First-principles data

amorphous SiO2 with 4.1×10¹⁴ OH/cm², reaction [C5H13O2Si]* + Mo(PhEt)2 → [C5H13O2Si]Mo(PhEt)* + PhEt (Mo(PhEt)2 = bis(ethylbenzene)molybdenum) at a full inhibitor layer of trimethoxy(propyl)silane (bound by Si(nPr)(OMe)3 + H* → SiC5H13O2* + CH4O; 2.8 per nm²), less one molecule per cell,, 1.45 nm² surface unit cell, gas-phase pressure of 10 Pa | transition-state theory on optB88-vdW//r2SCAN+rVV10 (remark: not checked against measurements; from a constrained structure, not a true saddle; one patch of a glass that a learned potential made; the constraint may raise the top; the slab has a lower form; with estimated vibrations) | log10 of the rate constant of the reaction from the adsorbed state in s⁻¹ (250 °C) -14.0